Crystal  Symmetry  Case  Theory  Remark  CBM depth below vacuum [eV]  observed
SnPtO4  I41md  (110) surface, 9.3 Å film  HSE06 hybrid DFT  -  6.02  -
Bi₂O₂BrI  -  neutral Bi-on-I antisite (Bi_I) in a sheet, 24-atom cell  r2SCAN meta-GGA  doubtful  5.43  -
Ga₃Al₂N₂P₃(100) surface  No. 119  7.2 Å film  r2SCAN+D3(BJ)  -  4.10  -
Ga₄P₃Sb(100) surface  No. 121  14.0 Å film  DFT-LDA  -  4.67  -
IrAsTe(010) surface  No. 14  12.3 Å film  SCAN+rVV10  -  4.81  -
TiSn₄S₅Se₅  -  neutral Se monovacancy (V_Se) (site 1 of 5) in a sheet, 30-atom cell  DFT (PBEsol)  doubtful: it relaxed to a cell whose proportions differ from the given one's by over 8%  5.25  -
ReSeTe  -  neutral Se monovacancy (V_Se) (site 1 of 2) in a sheet, 36-atom cell  r2SCAN+D3(BJ)  -  4.28  -
CdO  Pm-3n  (110) surface, 8.8 Å film  LAK  -  4.74  -
magnesium boron nitride(110) surface  No. 123  6.5 Å film  BLYP  -  2.90  -
Sn₃TeSe₈  No. 166  ultrathin sheet, 1 layer  PBEsol+D3  -  5.03  -
scheelite-type potassium pertechnetate(001) surface  -  9.4 Å film  HSE06 hybrid DFT  -  3.92  -
MgPbF₆(112̄0) surface  No. 148  5.3 Å film  HSE06 hybrid DFT  -  6.22  -
Rb2PdO2  Immm  (010) surface, 9.2 Å film  HSE12s  -  2.46  -
RbVBr₃(101̄0) surface  No. 194  6.3 Å film  DFT (PBEsol)  -  2.34  -
CsRb₄Br₅(110) surface  No. 139  3.5 Å film  r2SCAN meta-GGA  -  0.99  -
CdS  R3m  (11-20) surface, 6.2 Å film  HSEsol  -  3.80  CdS (wurtzite, P63mc): electron affinity = 4.73 eV